Computed values

hexagonal close-packed Mo by PBE -> density of electronic states g(E) within roughly 0.2 eV on either side of the Fermi level 1.319 states/eV per atom, average vF 5.082 10⁵ m/s, E − E_bcc 434.3 meV atom⁻¹
ScInGa2O6 (R3), (0001) biaxial strain, ε = +0.75% by PBEsol (remark: doubtful) -> harmonic mean of the directional hole effective masses 2.040 m₀
Cs2PbO3 (Cmcm) by HSE06 -> calculated lowest direct bandgap 2.948 eV
SnHfS4, isolated sheet by optB88-vdW -> calculated lowest direct bandgap 0.943 eV